Relaxed structures from a DFT study of Be on Ga's site at the perfect basal screw dislocation in GaN (P63mc)

They can include metastable forms and reference structures, such as a clean host or a free molecule. Learned potentials proposed many of the starting structures, and made any amorphous part.

The defect in the dipole's cell (BeGa287N288, net moment 1 μB), relaxed in r2SCAN:
576
Lattice="16.6421 -15.5336 1.5917 16.5744 15.5336 -1.592 0 0 12.7345" pbc="T T T"
N 23.284 7.382 -0.723
Ga 10.365 8.087 -0.627
N 12.206 7.454 -0.475
Ga 21.452 8.066 -0.529
N 21.443 10.025 -0.504
Ga 12.207 10.676 -0.489
N 21.445 4.85 -0.412
Ga 12.221 5.503 -0.415
N 17.739 7.456 -0.411
Ga 15.899 8.092 -0.4
N 15.899 10.043 -0.405
Ga 17.739 10.678 -0.402
N 15.906 4.865 -0.31
Ga 17.743 5.506 -0.322
N 17.732 12.629 -0.329
Ga 15.892 13.267 -0.305
N 12.204 2.264 -0.179
Ga 21.297 2.924 -0.178
N 17.72 2.272 -0.122
Ga 15.889 2.915 -0.138
N 15.924 -0.318 0.145
Ga 17.754 0.323 0.128
N 22.963 2.064 0.07
Ga 12.239 0.318 0.184
N 3.86 2.272 0.203
Ga 29.725 2.915 0.161
N 17.767 -2.908 0.333
Ga 15.928 -2.269 0.304
N 21.393 -0.39 0.254
N 25.983 2.259 0.312
N 12.245 -2.916 0.389
Ga 21.43 -2.317 0.442
N 10.428 -0.325 0.377
Ga 10.411 -2.27 0.529
Ga 23.216 0.201 0.453
N 10.407 -5.498 0.643
N 23.291 -2.894 0.65
Ga 7.611 2.903 0.561
N 7.615 4.853 0.612
Ga 26.063 5.493 0.598
Ga 23.307 -4.851 0.665
N 27.009 -5.493 0.939
Ga 6.703 -4.854 0.927
Ga 24.201 8.059 0.853
N 6.69 -2.899 0.957
N 24.234 4.839 0.952
Ga 9.445 5.491 0.966
N 9.433 7.445 0.953
Ga 27.01 -2.259 1.06
Ga 24.271 2.911 1.073
N 20.506 7.451 1.079
Ga 13.135 8.089 1.124
N 13.136 10.039 1.107
Ga 20.509 10.67 1.103
N 28.845 -2.909 1.198
Ga 4.854 -2.275 1.168
N 27.018 -0.312 1.208
N 9.393 2.248 1.246
N 13.148 4.861 1.201
Ga 20.511 5.507 1.185
N 14.975 7.455 1.192
Ga 18.666 8.091 1.172
N 18.666 10.041 1.18
Ga 14.974 10.677 1.188
Ga 6.644 0.348 1.312
N 18.667 4.87 1.277
Ga 14.983 5.504 1.268
N 14.971 12.626 1.272
Ga 18.658 13.264 1.27
N 4.837 -0.323 1.384
N 32.531 -0.317 1.444
Ga 28.838 0.319 1.399
Ga 13.134 2.913 1.403
Ga 1.145 0.326 1.472
N 14.966 2.272 1.471
N 20.412 2.256 1.456
Ga 18.607 2.921 1.467
N 14.989 -13.261 1.706
Ga 18.679 -12.614 1.744
Ga 14.997 0.322 1.72
N 13.172 -0.322 1.791
N 18.66 -0.327 1.757
Ga 20.482 0.314 1.785
N 28.81 2.264 1.752
Ga 4.795 2.924 1.836
N 18.7 -10.664 1.906
Ga 15.016 -10.031 1.908
N 15.007 -2.909 1.911
Ga 18.68 -2.276 1.925
Ga 26.995 2.913 1.908
N 13.182 -10.673 1.967
Ga 20.536 -10.024 1.997
N 15.011 -8.081 1.986
Ga 13.171 -7.445 2.049
Ga 18.694 -7.444 2.008
N 18.692 -5.496 2.005
Ga 15.01 -4.858 1.992
N 20.515 -2.924 2.042
Ga 13.169 -2.271 1.955
Ga 9.445 0.319 1.96
N 6.59 2.24 2.022
N 20.535 -8.075 2.098
N 13.172 -5.497 2.069
Ga 20.533 -4.87 2.087
N 24.279 -0.352 2.097
N 9.472 -8.091 2.216
Ga 9.47 -4.862 2.247
N 9.462 -2.91 2.161
N 27.002 4.853 2.154
Ga 6.666 5.488 2.194
Ga 24.236 -7.45 2.306
N 24.241 -5.494 2.28
Ga 24.244 -2.289 2.268
N 7.633 -5.512 2.492
Ga 26.082 -4.861 2.523
Ga 7.64 -2.259 2.539
N 23.272 7.433 2.476
N 26.074 -2.913 2.615
N 10.39 4.852 2.599
Ga 23.272 5.48 2.557
Ga 10.367 8.083 2.56
N 12.208 7.452 2.71
Ga 21.435 8.084 2.658
N 21.437 10.037 2.68
Ga 12.21 10.67 2.696
N 3.922 -2.909 2.758
Ga 29.775 -2.27 2.816
N 7.686 -0.315 2.752
Ga 26.05 0.318 2.816
N 23.18 2.221 2.829
Ga 10.378 2.908 2.836
N 21.434 4.863 2.776
Ga 12.222 5.501 2.77
N 17.74 7.458 2.773
Ga 15.899 8.092 2.783
N 15.9 10.042 2.779
Ga 17.74 10.678 2.781
N 15.905 4.867 2.874
Ga 17.742 5.51 2.864
N 17.734 12.629 2.854
Ga 15.895 13.265 2.879
N 2.076 -0.319 3.038
N 29.779 -0.321 2.975
Ga 3.901 0.336 3.025
N 12.205 2.264 3.007
Ga 21.391 2.911 2.978
Ga 31.606 0.322 3.054
N 17.704 2.272 3.08
Ga 15.879 2.917 3.054
N 17.754 -13.261 3.311
Ga 15.921 -12.619 3.313
N 15.916 -0.319 3.333
Ga 17.743 0.325 3.321
N 21.436 -0.331 3.423
Ga 12.239 0.318 3.368
N 3.86 2.272 3.386
Ga 29.748 2.915 3.352
N 15.94 -10.67 3.486
Ga 17.776 -10.028 3.503
N 17.761 -2.907 3.524
Ga 15.924 -2.268 3.491
Ga 23.246 0.337 3.539
N 26 2.252 3.494
N 21.466 -10.659 3.59
Ga 12.259 -10.03 3.582
N 12.243 -8.08 3.648
N 17.772 -8.078 3.594
Ga 15.933 -7.443 3.579
N 15.932 -5.493 3.587
Ga 17.77 -4.857 3.589
N 12.245 -2.916 3.573
Ga 21.454 -2.281 3.625
N 10.428 -0.324 3.56
Ga 21.466 -7.448 3.707
N 21.468 -5.497 3.693
Ga 12.245 -4.863 3.666
Ga 10.411 -2.269 3.711
Ga 7.61 2.903 3.746
Ga 10.402 -7.447 3.794
N 10.405 -5.497 3.826
N 23.291 -2.908 3.843
N 7.615 4.852 3.796
Ga 26.058 5.497 3.786
N 23.305 -8.092 3.877
Ga 23.306 -4.859 3.855
Ga 24.205 8.084 4.046
N 27.013 -5.5 4.128
Ga 6.702 -4.857 4.106
N 6.69 -2.9 4.139
N 24.229 4.856 4.145
N 9.433 7.443 4.139
Ga 27.019 -2.27 4.246
Ga 24.229 2.911 4.237
Ga 9.445 5.49 4.151
N 20.503 7.457 4.266
Ga 13.135 8.089 4.31
N 13.137 10.038 4.294
Ga 20.505 10.676 4.288
N 28.853 -2.916 4.383
Ga 4.854 -2.276 4.35
N 27.035 -0.323 4.392
N 9.393 2.249 4.43
N 13.149 4.862 4.386
Ga 20.504 5.508 4.37
N 14.976 7.455 4.377
Ga 18.663 8.093 4.358
N 18.664 10.044 4.365
Ga 14.975 10.676 4.373
Ga 6.643 0.348 4.496
N 18.667 4.871 4.461
Ga 14.984 5.505 4.454
N 14.973 12.626 4.457
Ga 18.657 13.265 4.455
N 4.837 -0.324 4.567
N 32.535 -0.319 4.628
Ga 28.849 0.318 4.583
N 20.46 2.271 4.611
Ga 13.133 2.914 4.591
Ga 18.641 2.92 4.641
Ga 1.148 0.326 4.656
N 14.965 2.273 4.663
N 15.004 -13.264 4.892
Ga 18.68 -12.614 4.926
N 18.678 -0.318 4.935
Ga 14.996 0.324 4.908
N 28.822 2.265 4.933
N 13.172 -0.321 4.977
Ga 20.503 0.335 4.964
Ga 4.794 2.924 5.019
N 13.186 -10.672 5.149
N 18.701 -10.664 5.089
Ga 15.02 -10.029 5.091
N 15.006 -2.907 5.098
Ga 13.168 -2.27 5.14
Ga 18.688 -2.268 5.106
Ga 9.444 0.319 5.143
Ga 27.002 2.916 5.083
Ga 20.537 -10.023 5.181
N 15.011 -8.079 5.17
Ga 13.172 -7.443 5.232
Ga 18.697 -7.439 5.192
N 18.698 -5.489 5.188
Ga 15.01 -4.856 5.177
N 20.526 -2.904 5.218
N 24.289 -0.314 5.244
N 6.589 2.24 5.206
N 20.536 -8.075 5.284
N 13.172 -5.495 5.252
Ga 20.538 -4.856 5.268
N 9.463 -2.905 5.344
N 27.008 4.857 5.33
N 9.469 -8.087 5.399
Ga 9.473 -4.855 5.431
Ga 24.247 -2.26 5.438
Ga 6.664 5.489 5.378
Ga 24.237 -7.449 5.492
N 24.243 -5.494 5.467
N 7.635 -5.495 5.678
Ga 26.081 -4.856 5.707
Ga 7.639 -2.259 5.721
Ga 23.275 5.497 5.746
N 23.271 7.448 5.661
Ga 10.366 8.087 5.745
N 26.072 -2.905 5.798
N 10.39 4.852 5.783
Ga 21.434 8.092 5.842
N 3.921 -2.905 5.942
N 7.686 -0.315 5.935
N 12.207 7.454 5.895
N 21.436 10.044 5.864
Ga 12.208 10.674 5.88
Ga 29.777 -2.271 6.001
Ga 26.058 0.328 5.988
N 23.195 2.234 5.958
Ga 10.377 2.909 6.021
N 21.437 4.877 5.961
Ga 12.221 5.503 5.954
Ga 17.746 5.508 6.05
N 17.74 7.458 5.958
Ga 15.899 8.093 5.969
N 15.899 10.043 5.964
Ga 17.739 10.68 5.967
N 17.732 12.631 6.04
N 15.909 4.866 6.059
Ga 15.893 13.267 6.065
N 2.075 -0.318 6.224
N 29.784 -0.322 6.16
Ga 3.9 0.336 6.209
Ga 31.609 0.322 6.238
N 12.203 2.265 6.191
Ga 15.898 2.917 6.237
Ga 21.406 2.927 6.154
N 17.732 2.277 6.261
N 17.761 -13.261 6.495
Ga 15.932 -12.618 6.498
N 15.929 -0.315 6.516
Ga 17.759 0.33 6.504
Ga 29.761 2.918 6.532
N 21.446 -0.315 6.602
Ga 12.238 0.319 6.553
N 3.86 2.272 6.571
N 15.945 -10.668 6.668
Ga 17.779 -10.025 6.686
N 17.769 -2.901 6.707
Ga 15.93 -2.265 6.674
N 10.427 -0.322 6.745
Ga 23.257 0.347 6.699
N 26.02 2.261 6.663
N 21.466 -10.659 6.774
Ga 12.263 -10.027 6.764
N 12.245 -8.078 6.83
N 17.775 -8.075 6.776
Ga 15.936 -7.44 6.762
N 15.936 -5.49 6.77
Ga 12.246 -4.86 6.849
Ga 17.774 -4.851 6.772
N 12.245 -2.914 6.757
Ga 21.461 -2.265 6.806
Ga 21.468 -7.439 6.89
N 21.472 -5.486 6.875
Ga 10.411 -2.267 6.896
Ga 7.61 2.903 6.929
Ga 10.405 -7.443 6.976
N 10.406 -5.493 7.009
Ga 23.31 -4.841 7.037
N 23.3 -2.884 7.022
N 7.615 4.853 6.979
Ga 26.067 5.506 6.962
N 23.304 -8.09 7.061
Ga 24.207 8.089 7.232
N 27.011 -5.494 7.313
Ga 6.701 -4.849 7.293
N 6.69 -2.895 7.324
N 24.239 4.864 7.313
Ga 9.445 5.492 7.334
N 9.432 7.446 7.322
Ga 27.016 -2.257 7.429
Ga 24.25 2.919 7.364
N 20.503 7.463 7.45
Ga 4.853 -2.273 7.535
Ga 13.134 8.092 7.494
Ga 18.664 8.095 7.542
N 13.134 10.042 7.479
N 18.664 10.045 7.55
Ga 20.505 10.677 7.474
N 28.849 -2.911 7.567
N 27.033 -0.31 7.573
N 9.392 2.249 7.614
N 13.149 4.862 7.57
N 18.674 4.872 7.647
Ga 14.984 5.505 7.636
Ga 20.51 5.514 7.557
N 14.975 7.456 7.561
Ga 14.973 10.678 7.557
N 14.968 12.628 7.642
Ga 18.657 13.266 7.639
Ga 6.643 0.348 7.679
N 4.836 -0.322 7.752
N 32.531 -0.317 7.817
Ga 1.145 0.327 7.842
Ga 28.85 0.321 7.764
N 14.969 2.273 7.84
N 20.505 2.288 7.808
Ga 13.136 2.915 7.772
Ga 18.671 2.922 7.827
N 15.013 -13.263 8.073
Ga 18.68 -12.614 8.112
N 18.698 -0.31 8.119
Ga 15 0.324 8.089
N 28.84 2.266 8.108
N 13.175 -0.32 8.159
Ga 20.527 0.35 8.155
Ga 4.794 2.924 8.203
Ga 27.033 2.933 8.244
N 13.193 -10.669 8.328
N 18.701 -10.663 8.273
Ga 15.025 -10.027 8.273
N 15.008 -2.906 8.279
Ga 13.17 -2.269 8.322
Ga 18.697 -2.261 8.289
Ga 9.444 0.32 8.328
Ga 20.537 -10.022 8.364
N 15.014 -8.077 8.352
Ga 13.175 -7.44 8.414
Ga 18.699 -7.437 8.375
N 13.174 -5.493 8.435
N 18.702 -5.486 8.371
Ga 15.011 -4.855 8.359
N 20.536 -2.892 8.402
N 24.279 -0.277 8.433
N 6.589 2.24 8.39
N 20.537 -8.073 8.465
Ga 20.542 -4.846 8.451
N 9.463 -2.904 8.528
N 27.025 4.874 8.501
N 9.471 -8.079 8.58
N 24.243 -5.488 8.648
Ga 9.474 -4.854 8.615
Ga 24.243 -2.224 8.623
Ga 6.665 5.489 8.561
Ga 24.237 -7.444 8.674
N 23.276 7.445 8.843
N 7.636 -5.491 8.863
Ga 26.077 -4.844 8.889
Ga 7.639 -2.258 8.906
Ga 23.293 5.49 8.931
Ga 10.364 8.09 8.927
N 26.065 -2.892 8.979
N 10.39 4.853 8.966
Ga 21.438 8.086 9.026
N 21.438 10.04 9.048
N 3.921 -2.904 9.127
N 7.685 -0.314 9.12
N 21.446 4.892 9.146
Ga 12.22 5.504 9.136
N 12.205 7.455 9.077
N 17.74 7.458 9.142
N 15.899 10.044 9.147
Ga 12.203 10.68 9.063
Ga 29.771 -2.265 9.186
Ga 26.046 0.382 9.154
N 23.288 2.328 9.233
Ga 10.378 2.909 9.203
N 15.909 4.866 9.242
Ga 17.746 5.508 9.231
Ga 15.899 8.093 9.152
Ga 17.739 10.68 9.15
N 17.732 12.631 9.223
Ga 15.892 13.268 9.248
N 29.771 -0.316 9.35
N 2.075 -0.317 9.408
Ga 3.9 0.337 9.393
Ga 31.6 0.324 9.425
N 12.204 2.265 9.372
N 17.729 2.274 9.431
Ga 15.897 2.917 9.415
Ga 21.477 2.946 9.355
N 17.757 -13.26 9.681
Ga 15.926 -12.618 9.687
N 15.93 -0.316 9.697
Ga 12.239 0.319 9.735
Ga 17.761 0.327 9.681
Ga 29.739 2.917 9.728
N 21.485 -0.289 9.789
N 3.86 2.272 9.755
N 25.986 2.332 9.777
N 15.942 -10.669 9.854
Ga 12.273 -10.02 9.944
Ga 17.777 -10.026 9.87
Ga 15.935 -7.44 9.946
N 12.246 -2.915 9.94
N 17.767 -2.902 9.884
Ga 15.93 -2.266 9.855
N 10.428 -0.323 9.928
Ga 23.296 0.456 9.905
N 21.465 -10.658 9.957
N 12.251 -8.072 10.012
N 17.774 -8.076 9.958
N 15.935 -5.491 9.952
Ga 12.247 -4.862 10.033
Ga 17.773 -4.852 9.953
Ga 21.475 -2.247 9.989
Be 24.489 3.121 9.978
Ga 21.469 -7.443 10.07
N 21.475 -5.491 10.053
Ga 10.412 -2.268 10.08
Ga 7.61 2.903 10.112
Ga 26.068 5.498 10.141
N 23.305 -8.09 10.243
Ga 10.408 -7.445 10.159
N 10.407 -5.494 10.193
Ga 23.31 -4.84 10.217
N 23.304 -2.882 10.201
N 7.615 4.853 10.163
N 24.286 4.751 10.43
Ga 24.21 8.077 10.415
N 27.008 -5.49 10.494
Ga 6.702 -4.852 10.479
N 6.69 -2.896 10.509
Ga 9.445 5.492 10.517
N 9.431 7.445 10.504
Ga 27.004 -2.239 10.605
N 20.503 7.456 10.634
Ga 4.854 -2.275 10.72
Ga 20.509 5.508 10.736
N 14.974 7.456 10.743
Ga 13.134 8.092 10.675
Ga 18.665 8.093 10.726
N 13.134 10.042 10.658
N 18.665 10.043 10.733
Ga 14.973 10.679 10.739
Ga 20.508 10.67 10.659
N 28.837 -2.902 10.75
N 27 -0.285 10.752
N 9.393 2.249 10.797
N 13.148 4.862 10.752
N 18.671 4.868 10.83
Ga 14.983 5.505 10.818
N 14.967 12.629 10.823
Ga 18.658 13.264 10.822
N 4.837 -0.323 10.936
Ga 6.643 0.348 10.863
N 32.531 -0.317 10.999
Ga 1.145 0.327 11.025
Ga 28.825 0.334 10.951
N 14.968 2.272 11.019
N 20.48 2.264 10.966
Ga 13.135 2.914 10.954
Ga 18.651 2.916 10.997
N 14.998 -13.262 11.264
Ga 18.679 -12.614 11.296
N 13.174 -0.321 11.342
N 18.688 -0.319 11.298
Ga 14.999 0.323 11.269
Ga 20.521 0.321 11.333
N 28.773 2.278 11.297
Ga 4.794 2.924 11.387
Ga 26.918 2.929 11.423
N 13.187 -10.67 11.518
N 18.7 -10.663 11.457
Ga 15.021 -10.029 11.46
Ga 20.536 -10.022 11.547
N 15.013 -8.079 11.537
Ga 15.011 -4.857 11.543
N 15.008 -2.907 11.461
Ga 13.17 -2.27 11.506
Ga 18.692 -2.27 11.469
Ga 9.444 0.319 11.511
N 20.536 -8.074 11.647
Ga 13.174 -7.442 11.601
Ga 18.696 -7.442 11.558
N 13.174 -5.494 11.62
N 18.696 -5.493 11.553
Ga 20.537 -4.863 11.624
N 20.526 -2.915 11.563
N 24.254 -0.264 11.648
N 6.589 2.24 11.573
N 9.463 -2.907 11.712
N 27.001 4.863 11.703
Ga 6.665 5.489 11.744
N 9.476 -8.083 11.763
N 24.242 -5.49 11.829
Ga 9.474 -4.858 11.799
Ga 24.235 -2.239 11.801
Ga 24.237 -7.446 11.856
N 7.636 -5.5 12.048
Ga 23.316 5.394 12.048
Ga 26.076 -4.843 12.07
Ga 7.64 -2.259 12.09
N 10.39 4.852 12.149
N 26.061 -2.886 12.16
N 3.922 -2.909 12.311
N 7.686 -0.315 12.303
Ga 29.77 -2.264 12.366
Ga 26.024 0.345 12.365
Ga 10.378 2.908 12.386
N 29.768 -0.314 12.524
N 2.076 -0.319 12.59
Ga 3.9 0.336 12.576
Ga 31.598 0.324 12.605
N 17.755 -13.261 12.865
Ga 15.923 -12.619 12.869
N 15.941 -10.67 13.039
N 21.465 -10.659 13.141
Ga 12.257 -10.032 13.133
Ga 17.776 -10.028 13.055
N 17.773 -8.079 13.142
Ga 15.933 -7.443 13.13
N 15.933 -5.493 13.137
Ga 17.772 -4.858 13.136
N 12.246 -8.081 13.197
N 21.467 -5.491 13.239
Ga 12.245 -4.863 13.217
Ga 10.405 -7.449 13.344
Ga 21.466 -7.444 13.255
N 23.304 -8.09 13.426
